DFT results

With HSE06, we obtain for tetragonal La<sub>2</sub>Pt<sub>4</sub>Al<sub>3</sub>Si [P-4m2, tetragonal] a mean density of states in a window of roughly ±0.4 eV centred on E<sub>F</sub> of 0.479 states/eV per atom.
With BEEF-vdW, we obtain for Sn substituting for In (next to 3 Cu, 3 In and 8 Ni) in Ni5Cu3In4 [P3m1] (1 in 12) a mean density of states in a window of roughly ±0.4 eV centred on E<sub>F</sub> of 0.544 states/eV per atom.
Calculations on a neutral H interstitial in FePd9Ag2 [P4/mmm] (24-atom cell) with r²SCAN yield a mean density of states in a window of roughly ±0.4 eV centred on E<sub>F</sub> of 0.762 states/eV per atom, a spin polarization near the Fermi level of -25.42 %, a total spin moment per cell of 10.92 Bohr magnetons and a max. atomic spin moment m<sub>s</sub> of 3.498 Bohr magnetons.
With r²SCAN, we obtain for the Zn<sub>Pt</sub> defect in monoclinic Ti<sub>3</sub>Rh<sub>2</sub>Pt<sub>2</sub> [C2/m, monoclinic] (1 of 8 replaced) a mean density of states in a window of roughly ±0.4 eV centred on E<sub>F</sub> of 0.766 states/eV per atom.